Computed values

Compound, System, Method, Unit cell dimension a [Å], Unit-cell parameter b [Å], Average nearest-neighbour interatomic distance [Å], Thickness t measured between outermost atomic centres [Å]
GaZnNi2, "slab cut parallel to the (110) plane, about 8 Å thick", PBEsol, 4.041, 5.724, 2.420, 6.483